## face-centered cubic La (1 0 0) surface
r2SCAN results
surface formation energy: 0.7 J/m2

## orthorhombic Pa$_2$BiK$_3$O$_9$ (2 1 0) surface (Cmmm)
r2SCAN results
surface formation energy: 1.1 J/m2

## tetragonal WNaO$_3$ (0 0 1) surface (P4/mbm)
r2SCAN results
surface formation energy: 1.2 J/m2

## wurtzite AlSb (P63mc), (10-10) surface
r2SCAN+rVV10 results
surface formation energy: 0.7 J/m2